{"compound": "Pd at the Cu(111)/TaN(0001) coincidence interface with N-terminated WC-type TaN", "system": "area per solute 0.66 nm², supercell with 4:3 surface cells, rotation angle 30°, in-plane strains in TaN of -0.6% and -0.6%", "method": "RPBE", "remark": "not checked against measurements; an idealized interface, with no sites tried inside the TaN", "segregation energy from a substitutional site in bulk Cu (negative if bound) (most stable site) [eV]": -0.05}
{"compound": "Ti at the fcc Cu Σ19(331)[1-10] symmetric tilt grain boundary", "system": "1 solute atom per 1.11 nm²", "method": "DFT-PBEsol", "remark": "the same calculation in r2SCAN missed its lab check", "segregation energy from a substitutional site in bulk Cu (negative if bound) (most stable site) [eV]": -0.36}
{"compound": "Mn at the Cu(111)/bcc Ta(110) coincidence interface", "system": "occupying the Cu lattice site 3.2 Å from the boundary plane, 0.78 nm² of interface per impurity atom, 14:10 surface cell coincidence, in-plane misorientation 10.2°, Ta slab strained by 3.1% and -2.7%", "method": "DFT (r2SCAN)", "remark": "not checked against measurements; an idealized interface, with no sites tried inside the Ta", "segregation energy from a substitutional site in bulk Cu (negative if bound) [eV]": -0.09}
{"compound": "Sn at the coincidence interface of Cu(111) with Ti-terminated TiN(111)", "system": "one solute atom per 0.66 nm², matched at 4:3 surface cells, rotated by 30°, TiN strained by -2.4% and -2.4%", "method": "DFT-PBEsol", "remark": "not checked against measurements; an idealized interface, with no sites tried inside the TiN", "segregation energy from a substitutional site in bulk Cu (negative if bound) (most stable site) [eV]": -0.38}
{"compound": "Sn at the Cu/β-Si3N4 coincidence phase boundary, (111) plane of Cu against (0001) plane of β-Si3N4", "system": "most compressed Cu site substituted (one solute per 0.50 nm²), 9:1 commensurate cells, misorientation 0°, Si3N4 strains -0.3% and -0.3%", "method": "DFT (r2SCAN)", "remark": "not checked against measurements; an idealized interface, with no sites tried inside the Si3N4", "segregation energy from a substitutional site in bulk Cu (negative if bound) [eV]": 0.03}